{"compound": "SrRuP", "space_group": "No. 129", "system": "neutral phosphorus monovacancy, cell size N_atoms = 24", "method": "vdW-DF3-opt2", "electronic DOS in a window of about ±0.4 eV centered on the Fermi energy [states/eV per atom]": 0.665}
{"compound": "Mn4As6S3", "space_group": "No. 160", "system": "phosphorus at the arsenic position (site 2 of 4), 1 out of 12", "method": "DFT (r2SCAN)", "remark": "doubtful: the average over energy may be far from the value at the Fermi level itself, and can even change the other way", "electronic DOS in a window of about ±0.4 eV centered on the Fermi energy [states/eV per atom]": 0.156}
{"compound": "BaAu2Sn", "space_group": "No. 194", "system": "germanium at the tin position, 1 out of 8", "method": "DFT-PBEsol", "electronic DOS in a window of about ±0.4 eV centered on the Fermi energy [states/eV per atom]": 0.495}
{"compound": "IrAu2Zn5", "space_group": "No. 12", "system": "neutral gold monovacancy, cell size N_atoms = 32", "method": "SOGGA", "electronic DOS in a window of about ±0.4 eV centered on the Fermi energy [states/eV per atom]": 0.300}
{"compound": "Sn3Ge4", "space_group": "No. 1", "method": "DFT (r2SCAN)", "electronic DOS in a window of about ±0.4 eV centered on the Fermi energy [states/eV per atom]": 0.077}
{"compound": "NbPt9Zn2", "space_group": "P4/mmm", "system": "neutral Pt vacancy (site 3 of 4), 24-atom cell", "method": "DFT-PBEsol", "electronic DOS in a window of about ±0.4 eV centered on the Fermi energy [states/eV per atom]": 0.651}
{"compound": "Tl2VCl6", "space_group": "No. 225", "method": "DFT (r2SCAN)", "electronic DOS in a window of about ±0.4 eV centered on the Fermi energy [states/eV per atom]": 0.434, "spin polarization P close to the Fermi level [%]": 100, "largest local magnetic moment (spin contribution) [Bohr magnetons]": 1.149}
{"compound": "LaYAl2", "space_group": "No. 123", "system": "lead at the aluminum position, 1 out of 16", "method": "N12", "electronic DOS in a window of about ±0.4 eV centered on the Fermi energy [states/eV per atom]": 0.595}
{"compound": "Zr6RhSb2", "space_group": "P31m", "system": "neutral Rh interstitial, 27-atom cell", "method": "hybrid DFT (HSE06)", "electronic DOS in a window of about ±0.4 eV centered on the Fermi energy [states/eV per atom]": 0.543}
{"compound": "Ti2Ni", "space_group": "No. 227", "system": "vanadium at the titanium position (6-fold site), 1 out of 16", "method": "DFT (LDA)", "electronic DOS in a window of about ±0.4 eV centered on the Fermi energy [states/eV per atom]": 1.511}
{"compound": "PbGeSe3", "space_group": "P2/m", "method": "r2SCAN+rVV10", "electronic DOS in a window of about ±0.4 eV centered on the Fermi energy [states/eV per atom]": 0.444}
{"compound": "MgGa3", "space_group": "No. 139", "method": "DFT (LDA)", "electronic DOS in a window of about ±0.4 eV centered on the Fermi energy [states/eV per atom]": 0.355}
{"compound": "HfTaNb", "space_group": "No. 156", "system": "neutral hafnium on the niobium site, cell size N_atoms = 27", "method": "r2SCAN+SOC", "electronic DOS in a window of about ±0.4 eV centered on the Fermi energy [states/eV per atom]": 1.191}
{"compound": "CaYAuAg", "space_group": "No. 216", "system": "neutral silver on the gold site, cell size N_atoms = 32", "method": "DFT-PBEsol", "electronic DOS in a window of about ±0.4 eV centered on the Fermi energy [states/eV per atom]": 0.656}
{"compound": "Ti7C3N4", "space_group": "No. 166", "system": "boron at the nitrogen position (site 2 of 2), 25% B doping", "method": "DFT-PBEsol", "electronic DOS in a window of about ±0.4 eV centered on the Fermi energy [states/eV per atom]": 0.339}
{"compound": "Hf3Zn3N", "space_group": "No. 227", "system": "strontium at the hafnium position, 1 out of 12", "method": "BEEF-vdW", "remark": "doubtful: the average over energy may be far from the value at the Fermi level itself, and can even change the other way", "electronic DOS in a window of about ±0.4 eV centered on the Fermi energy [states/eV per atom]": 0.571}